Simulation summary

| crystal | system | method | remark | median log10 gas permeability over 5 cells (mol·m⁻¹·s⁻¹·Pa⁻¹, dilute limit, 25 °C) | median log10 gas permeability over 5 cells (mol·m⁻¹·s⁻¹·Pa⁻¹, dilute limit, 200 °C) | median log10 gas permeability over 5 cells (mol·m⁻¹·s⁻¹·Pa⁻¹, dilute limit, 400 °C) |
|---|---|---|---|---|---|---|
| glassy GeO2 | one triplet O2 molecule | transition-state theory on rev-vdW-DF2 on r2SCAN+rVV10 geometries | not checked against measurements; a learned potential made the glass; the search can miss sites where the gas takes an electron or reacts; uncertain by an order of magnitude or more; a real film may be far more permeable; in some cells the barrier is only a lower bound for its path | -25.6 | -21.8 | -19.7 |